First-principles data

| Compound | Space group | Case | Theory | Volume per atom [A^3/atom] |
|---|---|---|---|---|
| ordered Ba0.5Ca0.5ZrO3 | Amm2, #38 | - | DFT-PBE | 14.8 |
| bromide of Millon's base (Hg2NBr) | R3m, #160 | P = 4 GPa | PBE+D3(BJ) | 22.3 |